Formula	Symmetry	Method	Remark	Result
Ruddlesden–Popper Sr3V2O7	-	r2SCAN meta-GGA	-	bulk modulus K 159 GPa
BiTi8O7	Cmmm	r2SCAN meta-GGA	the magnetic order is undecided	largest site-resolved magnetic moment 0.33 μB; μ_0M_s 0.00 T; magnitude of the spin polarization at the Fermi level 0.00 %; energy of the lowest non-ferromagnetic order relative to the ferromagnetic state -1 meV per magnetic atom